Calculated properties

compound & symmetry & system & functional & remark & result \\
\hline
S-doped 3C-SiC (F-43m) with 3.12% of the Si sites substituted (1.5×10²¹ cm⁻³) & - & regular array of uncharged dopant atoms, r2SCAN-optimized cell of the undoped host, site point group 3m, spin-orbit effects omitted & LAK on r2SCAN geometries & not checked against measurements; one dopant per cell can't show mixed charge states & number of free carriers per dopant in the host's bands 0.00 \\
2H-AlN & - & Zr_Al defect, charge -1, spin 1, about C3v symmetry, nucleus: Al with 4 N at 1.83 to 1.90 Å, 3.2 Å from the atom with the most spin, mean of 6 alike & PBEsol on HSE06 geometries & - & quadrupole coupling eQVzz/h of ²⁷Al -3.56 MHz; net spin on the atom (in its Voronoi cell) 0.020 electrons \\
Cu & Fm-3m & substitutional Ta-Ta pair on Cu sites, supercell of 108 sites, pair distance 3.57 Å, ideal sites 3.57 Å apart, 4 shared host neighbours & r2SCAN & this method missed its lab check on indium's pairs in Cu and Ag; the interaction reaches far, so further shells and periodic images may matter & binding energy (positive if they attract) 0.129 eV \\
Ga vacancy close to the interface between an amorphous SiO2 layer and the amorphous InGaZnO4 beneath it & - & distance from interface 1 into the amorphous InGaZnO4: 2.6 Å & TASK & one site in one model; one charge is only metastable; the glass itself may hold the carrier; includes a wider rearrangement of the stack; the same calculation in HSE06 missed its lab check & transition level above valence band of amorphous InGaZnO4 (+1/0) -0.05 eV \\
alpha-quartz SiO2 & - & nearest-neighbor N_O–Zr_Si pair, charge +2, spin 1/2, about C1 symmetry, nucleus: O with 1 N at 1.32 Å, 1 Si at 1.74 Å and 1 Zr at 2.89 Å, 1.32 Å from the atom with the most spin & DD-PBE0 on HSE06 geometries & - & isotropic ¹⁷O hyperfine coupling a -43.4 MHz; axial ¹⁷O hyperfine coupling b (A∥ = a + 2b) -51.8 MHz; quadrupole coupling eQVzz/h of ¹⁷O -13.1 MHz; net spin on the atom (in its Voronoi cell) 0.273 electrons \\
the reaction cyclo[CCCH2CH2CCH(O)CH2CH2]* + O* → cyclo[CCCH2CH2CH(O)CCH2CH]* + OH* on Ir(100) & - & - & rev-vdW-DF2 & this method missed its lab check & activation barrier from the separately adsorbed reactants 1.66 eV \\
bare CoSi2(111), ending in a Si-Co-Si trilayer & - & ordered monolayer of the carboxylic acid C19H38O2 (R-COOH → RCOO* + ½ H2, R = octadecyl), Γ = 5.47 molecules nm⁻², 2/cell & BEEF-vdW on rev-vdW-DF2 geometries & not checked against measurements & reaction energy per molecule (from the uncoated surface and the gas, negative if favourable) 0.25 eV; work function of the uncoated surface 5.36 eV \\
bare Ru(0001) surface & - & Cl atom (bonded to Nb, and to Ru of the surface; one of 2 alike) of intact adsorbed NbCl5, coverage = 0.99/nm2 & r2SCAN ΔSCF on r2SCAN+rVV10 geometries & not checked against measurements & core-level Cl 2p3/2 binding-energy shift (relative to Cl bonded to Nb in gaseous NbCl5, a mean over 5 such atoms, after adding the adsorbate-free surface's work function) -1.99 eV; initial-state part of the Cl 2p3/2 shift (relative to Cl bonded to Nb in gaseous NbCl5, a mean over 5 such atoms, after adding the adsorbate-free surface's work function) 0.42 eV; final-state (screening) part of the Cl 2p3/2 shift (relative to Cl bonded to Nb in gaseous NbCl5, a mean over 5 such atoms, after adding the adsorbate-free surface's work function) -2.41 eV \\
2×1-reconstructed Si(100) slab with both atoms of every dimer singly H-terminated & - & surface Si atom (bonded to 3 Si, and to Sb of the adsorbate; level with the adsorbate-free surface's top heavy atom) beside the adsorbed product of the step Si-H* + Sb(OEt)3 → Si-Sb(OEt)2* + EtOH, coverage = 0.85/nm2 & HSE06 ΔSCF on r2SCAN+rVV10 geometries & its lab check passed, but had no case like this; the product may have lower forms; less sure, as electrons probably drifted into a level that the hole pulls down & core-level Si 2p3/2 binding energy (from the vacuum level of the adsorbate-free surface, calibrated to one measured line) 103.97 eV; core-level Si 2p3/2 binding-energy shift (relative to the substrate's own line) 0.06 eV \\
amorphous In-Ga-Zn oxide (In:Ga:Zn = 1:2:1) & - & O atom (bonded to 1 In and 2 Ga; 3.57 Å from the defect) at an O vacancy holding one H (charge -1; as H on metal; the missing O was bonded to 1 In, 1 Ga and 1 Zn; nearest metals In at 1.6 Å, Zn at 1.9 Å, Ga at 2.1 Å, Ga at 3.1 Å and Ga at 3.3 Å) & r2SCAN & not checked against measurements; a learned potential made the glass; it may ionize in a larger cell; metals trap two of the electrons, and in HSE06 such forms are almost never as stable as charge +1; includes a lasting rearrangement of the glass; without the cell's charged background, about 0.2 eV higher per unit of positive charge; with the core hole its sign may differ & initial-state O 1s binding-energy shift (relative to its element's mean in the defect-free film) 0.08 eV; initial-state O 1s binding-energy shift (relative to the same atom without the defect) 0.08 eV \\
pristine GaN (10-10) facet & - & Al atom (bonded to O and 2 C, and to N of the surface) of intact adsorbed AlMe2(OiPr), coverage = 1.01/nm2 & HSE06 ΔSCF on r2SCAN+rVV10 geometries & not checked against measurements; at best metastable, as a reacted form is lower & core-level Al 2p3/2 binding-energy shift (relative to Al bonded to O and 2 C in gaseous AlMe2(OiPr)) -2.01 eV \\
a shorted capacitor of wurtzite Al0.67Sc0.33N (0001) between Pt(111) electrodes & - & 8 cation planes thick, ordered alloy with zigzag chains of the rarer cation, fcc Pt strained to fit the film, abrupt single-domain model, polarized from bottom to top, with one N vacancy in the layer of cation plane 5 from the bottom, one per 55 Å², neutral cell, planes counted from the interface that the polarization points away from & r2SCAN+rVV10 & not checked against measurements & density of states at the Fermi level in cation plane 7 0.0080 per eV per cation; density of states at the Fermi level in cation plane 8 0.018 per eV per cation \\